Computed values

Calculations on a (100) thin film of SnPtSe (thickness ~9 Å, Ge replacing the outermost Sn atoms) with LDA yield an ionization potential (IP) of 5.1 eV. Calculations on the (110) surface of ordered BeSe0.5Te0.5 (I-42d) (9.5 Å thick) with WC yield an ionization potential (IP) of 5.7 eV. Calculations on the (11-20) surface of ZnO (R3m) (8.1 Å thick) with LDA yield an ionization potential (IP) of 5.9 eV. Measurements on ZnO (P63mc) find an ionisation energy of 8 eV (approximate). Calculations on the (110) surface of LiAlSe2 (I-42d) (8.3 Å film) with r²SCAN yield an ionization potential (IP) of 6.3 eV.